{"formula": "Pd2AuGa2", "sg": "P4/mbm", "case": "Zn substituting for Au, 1 in 6", "xc": "r2SCAN+SOC", "remark": "doubtful", "density of states N(E) averaged over approximately EF ± 0.4 eV [states/eV per atom]": 0.254}
{"formula": "Hf5Ti3Ru2", "sg": "P1", "xc": "r2SCAN", "density of states N(E) averaged over approximately EF ± 0.4 eV [states/eV per atom]": 1.029, "mixing enthalpy with respect to I4/m Ti4Ru and I4/m Hf4Ru [meV/atom]": 27.82}
{"formula": "TiV2Sn", "sg": "P4_2/mmc", "case": "neutral vanadium on the titanium site, 32-atom cell", "xc": "HISS", "density of states N(E) averaged over approximately EF ± 0.4 eV [states/eV per atom]": 0.719}
{"formula": "Y5InAl2", "sg": "Fmmm", "case": "neutral Vac_Y (9-fold site), 32-atom cell", "xc": "r2SCAN", "avg. 1NN radial relaxation around the defect (+ outward, − inward) [Å]": -0.070, "largest displacement magnitude among host-lattice atoms [Å]": 0.343}
{"formula": "Hf6NiSe2", "sg": "P31m", "case": "neutral Vac_Hf (11-fold site), 27-atom cell", "xc": "r2SCAN+rVV10", "density of states N(E) averaged over approximately EF ± 0.4 eV [states/eV per atom]": 0.603}
{"formula": "Sr6PdNi", "sg": "P-31c", "case": "Li_Pd, 1 in 4", "xc": "HISS", "remark": "doubtful: the moment doesn't fit the electron count, so bands are partly filled on this k-mesh", "calculated E_gap (HOMO-LUMO) [eV]": 0.000, "total magnetic moment per cell [μB]": 2.5, "maximum local spin moment [μB]": 0.351}
{"formula": "Sc2Pt4ZnSi3", "sg": "P-4m2", "case": "neutral Zn_Si (8-fold site), 30-atom cell", "xc": "PBEsol", "density of states N(E) averaged over approximately EF ± 0.4 eV [states/eV per atom]": 0.583}
{"formula": "Sr2NH", "sg": "Fd-3m", "xc": "MS2", "ΔHf [eV atom⁻¹]": -0.69}